Simulation summary

DFT-r2SCAN predicts that As₃P₅Ta₄ in P1 has a P–neighbour distance averaged over the 5 closest atoms of 2.612 angstrom.